We ran r²SCAN on K2Al(IO3)6 (R-3, no. 148) and found that its N(E_F) is 0.28 per eV per atom.